DFT results

ZrO2 (zirconium dioxide) (Pca21, No. 29), interstitial Mn atom by DFT (r2SCAN) (remark: this charge state isn't settled) -> closest manganese–oxygen distance, charge state +5 1.85 Å, closest manganese–oxygen distance, charge state +3 1.89 Å, closest manganese–oxygen distance, charge state +2 1.89 Å, closest manganese–oxygen distance, charge state 0 1.91 Å
corundum-type gallium(III) oxide, Mn at the Ga position by hybrid DFT (HSE06) -> closest manganese–oxygen distance, charge state +2 1.84 Å, displacement of Mn from the lattice site in charge state +2 0.19 Å, closest manganese–oxygen distance, charge state +1 1.87 Å, displacement of Mn from the lattice site in charge state +1 0.12 Å, closest manganese–oxygen distance, charge state 0 1.89 Å, displacement of Mn from the lattice site in charge state 0 0.04 Å
ZnInGaO4 (indium gallium zinc oxide) (R3m, No. 160), Mn at the Ga position by DFT (r2SCAN) -> closest manganese–oxygen distance, charge state +2 1.76 Å, displacement of Mn from the lattice site in charge state +2 0.03 Å, closest manganese–oxygen distance, charge state +1 1.83 Å, displacement of Mn from the lattice site in charge state +1 0.05 Å, closest manganese–oxygen distance, charge state 0 1.91 Å, displacement of Mn from the lattice site in charge state 0 0.00 Å
Si2ON2 (Cmc21), Mn on Si's site by DD-RSH-CAM (remark: this charge state isn't settled) -> closest manganese–oxygen distance, charge state -1 1.80 Å, displacement of Mn from the lattice site in charge state -1 0.21 Å, closest manganese–oxygen distance, charge state -2 1.92 Å, displacement of Mn from the lattice site in charge state -2 0.20 Å, closest manganese–nitrogen distance, charge state -4 2.07 Å, displacement of Mn from the lattice site in charge state -4 0.53 Å
anatase titania, Mn at the Ti position by DD-RSH-CAM -> closest manganese–oxygen distance, charge state 0 1.89 Å, displacement of Mn from the lattice site in charge state 0 0.00 Å, closest manganese–oxygen distance, charge state -1 1.90 Å, displacement of Mn from the lattice site in charge state -1 0.00 Å
MgO (magnesia) (Fm-3m, No. 225), interstitial Mn atom by DFT (r2SCAN) (remark: this charge state isn't settled) -> closest manganese–oxygen distance, charge state +2 1.80 Å
B-tantala, Mn at the Ta position by DD-RSH-CAM -> closest manganese–oxygen distance, charge state +2 1.83 Å, displacement of Mn from the lattice site in charge state +2 0.22 Å, closest manganese–oxygen distance, charge state +1 1.77 Å, displacement of Mn from the lattice site in charge state +1 0.29 Å, closest manganese–oxygen distance, charge state 0 1.84 Å, displacement of Mn from the lattice site in charge state 0 0.22 Å
α-aluminum oxide, interstitial Mn atom by DD-RSH-CAM -> closest manganese–oxygen distance, charge state -2 2.11 Å